PBEsol predicts that a single Rh adatom on Rh(111) with W in a quarter of its top layer (remark: the added element's arrangement is assumed) has a minimum adatom–Rh distance at the TS of the lowest-barrier hop of 2.41 Å, a height above the topmost atom of the clean surface at the saddle point of the lowest-barrier hop of 1.92 Å, a Bader charge in the transition state (TS) of the easiest hop of -0.04 e and a magnitude of the Hirshfeld atomic spin population N↑ − N↓ of the adatom at the easiest hop's saddle point of 0.00 μB.